First-principles data

When K2HfF4BrCl (space group #8) is calculated with HSE (remark: doubtful: it includes the strain energy of another functional's geometry), the mixing energy relative to K2HfF4Cl2 and K2HfF4Br2 in the C2/m structure is 7.392 meV/atom.